Computed values

With r2SCAN+rVV10 on rescaled PBEsol geometries, we obtain for the A-type step on the (111) surface of CoSi₂ (cobalt silicide) (fluorite structure, unreconstructed, full Si-Co-Si trilayer termination, stoichiometric single-layer step on vicinal (112), terrace width 8.7 Å, second most stable edge in PBEsol at midpoint chemical potentials, lowest-coordinated edge atom 5-fold Si) (remark: such dipoles came out smaller than the few measured ones) a step-edge dipole p_step per unit cell along the step (positive if the work function drops) of 0.291 D.
With LDA on rescaled PBEsol geometries, we obtain for the close-packed steps, alternately of type A and type B, between (0001) terraces of Ru in P6₃/mmc, no. 194 (unreconstructed monatomic steps, vicinal (0 1 1̄ 12) surface, terrace width 14.0 Å, averaged over the two alternating steps) (remark: such dipoles came out smaller than the few measured ones) a step-edge dipole p_step per unit cell along the step (positive if the work function drops) of 0.191 D.
Calculations on the non-close-packed step running along [112̄] on the (111) surface of Cu in Fm3̄m, no. 225 (non-reconstructed (465) vicinal slab, 1 ML step height, 12.6 Å terrace width) with LDA on rescaled PBEsol geometries (remark: such dipoles came out smaller than the few measured ones) yield a step-edge dipole p_step per unit cell along the step (positive if the work function drops) of 0.263 D.
Calculations on the step along [3-31] on the (110) surface of MoSi2 (C11b structure, unreconstructed, one layer high, from the vicinal (4 3 -3) surface with terraces 7.9 Å wide) with PBEsol (remark: such dipoles came out smaller than the few measured ones) yield a step-edge dipole p_step per unit cell along the step (positive if the work function drops) of 0.064 D.
With LDA on rescaled PBEsol geometries, we obtain for the step along [001] on the (110) surface of RuAl in Pm-3m (unreconstructed, one layer high, from the vicinal (210) surface with terraces 6.3 Å wide, lowest-energy edge termination in PBEsol at midway chemical potentials, whose least coordinated atom is Al with 8 neighbours, with 0.5 more Al atoms per period than the crystal and its terraces would have) (remark: such dipoles came out smaller than the few measured ones) a step-edge dipole p_step per unit cell along the step (positive if the work function drops) of 0.246 D.
Calculations on the close-packed B-type step (triangular microfacet) on the (111) surface of NiSi₂ (nickel silicide) (fluorite structure, unreconstructed, full Si-Ni-Si trilayer termination, stoichiometric single-layer step on vicinal (553), terrace width 14.3 Å, most stable edge in PBEsol at midpoint chemical potentials, lowest-coordinated edge atom 6-fold Ni) with PBEsol (remark: rough, as it depends on the slab's thickness; such dipoles came out smaller than the few measured ones) yield a step-edge dipole p_step per unit cell along the step (positive if the work function drops) of -0.141 D.
Calculations on the close-packed steps (A and B in turn) on the (0001) surface of Ti in P63/mmc (unreconstructed, one layer high, from the vicinal (01-14) surface with terraces 5.0 Å wide, mean of two alternating steps) with RPBE on rescaled PBEsol geometries (remark: such dipoles came out smaller than the few measured ones) yield a step-edge dipole p_step per unit cell along the step (positive if the work function drops) of 0.342 D.
Calculations on the [11̄1] step on the (110) surface of Ta in Im3̄m, no. 229 (non-reconstructed (4 3 1̄) vicinal slab, 1 ML step height, 9.4 Å terrace width) with RPBE on rescaled PBEsol geometries (remark: such dipoles came out smaller than the few measured ones) yield a step-edge dipole p_step per unit cell along the step (positive if the work function drops) of 0.358 D.
Calculations on the [11̄1] step on the (110) surface of Mo in Im3̄m, no. 229 (non-reconstructed (6 5 1̄) vicinal slab, 1 ML step height, 14.1 Å terrace width) with r2SCAN+rVV10 on rescaled PBEsol geometries (remark: such dipoles came out smaller than the few measured ones) yield a step-edge dipole p_step per unit cell along the step (positive if the work function drops) of 0.170 D.
Calculations on the [011] step on the (100) surface of TiN (titanium nitride) in Fm3̄m, no. 225 (unreconstructed monolayer-high step on vicinal (9 1̄ 1) with 13.4 Å wide terraces, second most favorable edge termination in PBEsol at the midpoint of the chemical potential range, 3-fold Ti as its least coordinated atom, N-deficient by 0.5 atoms per step repeat compared with bulk plus terraces) with PBEsol (remark: such dipoles came out smaller than the few measured ones) yield a step-edge dipole p_step per unit cell along the step (positive if the work function drops) of -0.189 D.
With RPBE on rescaled PBEsol geometries, we obtain for the B step (close-packed, with a triangular microfacet) on the (111) surface of Al in Fm-3m (unreconstructed, one layer high, from the vicinal (553) surface with terraces 10.7 Å wide) (remark: such dipoles came out smaller than the few measured ones) a step-edge dipole p_step per unit cell along the step (positive if the work function drops) of -0.012 D.
Calculations on the step along [1-10] on the (110) surface of NiAl in Pm-3m (unreconstructed, one layer high, from the vicinal (2 2 -1) surface with terraces 5.7 Å wide, lowest-energy edge termination in PBEsol at midway chemical potentials, whose least coordinated atom is Al with 7 neighbours, with 0.5 more Al atoms per period than the crystal and its terraces would have) with PBEsol (remark: such dipoles came out smaller than the few measured ones) yield a step-edge dipole p_step per unit cell along the step (positive if the work function drops) of 0.217 D.
Calculations on the [33̄1] step on the (110) surface of WSi₂ (tungsten silicide) (C11b structure, unreconstructed, one layer high, from the vicinal (2 1 -3) surface with terraces 3.4 Å wide) with r2SCAN+rVV10 on rescaled PBEsol geometries (remark: such dipoles came out smaller than the few measured ones) yield a step-edge dipole p_step per unit cell along the step (positive if the work function drops) of -0.039 D.
With RPBE on rescaled PBEsol geometries, we obtain for the [011] step on the (100) surface of Rh in Fm3̄m, no. 225 (non-reconstructed (7 1̄ 1) vicinal slab, 1 ML step height, 9.3 Å terrace width) (remark: such dipoles came out smaller than the few measured ones) a step-edge dipole p_step per unit cell along the step (positive if the work function drops) of 0.093 D.
Calculations on the [010] step on the (100) surface of Ir in Fm3̄m, no. 225 (non-reconstructed (501) vicinal slab, 1 ML step height, 9.6 Å terrace width) with RPBE on rescaled PBEsol geometries (remark: such dipoles came out smaller than the few measured ones) yield a step-edge dipole p_step per unit cell along the step (positive if the work function drops) of 0.276 D.
With LDA on rescaled PBEsol geometries, we obtain for the A-type step on the (111) surface of intermetallic Al₃Sc (L12 structure, unreconstructed, one layer high, from the vicinal (112) surface with terraces 6.7 Å wide, second lowest-energy edge termination in PBEsol at midway chemical potentials, whose least coordinated atom is Al with 7 neighbours, with 0.33 fewer Sc atoms per period than the crystal and its terraces would have) (remark: such dipoles came out smaller than the few measured ones) a step-edge dipole p_step per unit cell along the step (positive if the work function drops) of 0.255 D.